Calculated properties

DFT-LDA run on Ag2AuCuIn in #160, under an applied pressure of 4 GPa (remark: doubtful) finished: average DOS within approximately ±0.2 eV of the Fermi level = 0.259 states/eV per atom